| Compound | Symmetry | Theory | Remark | Elastic stiffness constant C44 [GPa] | ν (Hill average) | Aggregate compressional wave velocity V_P [km s⁻¹] | Polycrystalline transverse sound velocity [km s⁻¹] | Debye temperature derived from elastic moduli [K] |
|---|---|---|---|---|---|---|---|---|
| trigonal MnFe2Co4Pt2 | P3m1 | PET-OMat-S (machine-learned potential) | - | 16.41 | 0.402 | 4.199 | 1.701 | 246.2 |
| rhombohedral ordered Cd0.5Hg0.25Zn0.25S | R3m | MACE-MPA-0 (machine-learned potential) | - | 13.99 | 0.356 | 3.816 | 1.804 | 206.9 |
| hexagonal ordered Hf0.5Ti0.5As0.5Sb0.5 | P6_3mc | PET-MAD-S 1.6 (machine-learned potential) | - | 98.20 | 0.267 | 4.490 | 2.533 | 303.7 |
| rhombohedral Lu2NO | R-3m | SevenNet-l3i5 (machine-learned potential) | - | 94.11 | 0.279 | 5.028 | 2.783 | 393.1 |
| tetragonal PbB2Te4 | I422 | MACE-MPA-0 (machine-learned potential) | - | 16.07 | 0.267 | 2.986 | 1.685 | 182.2 |
| tetragonal ordered Ba1.5Ca0.5Ti2O5 | I4/mmm | MACE-MPA-0 (machine-learned potential) | - | 46.70 | 0.310 | 6.027 | 3.163 | 430.6 |
| rhombohedral Ba2AuO2F | R-3m | SevenNet-0 (machine-learned potential) | - | 8.31 | 0.418 | 3.075 | 1.156 | 135.8 |
| tetragonal SmCuGe | P4/nmm | PET-OMat-S (machine-learned potential) | not the ground state | 45.09 | 0.259 | 4.327 | 2.466 | 300.1 |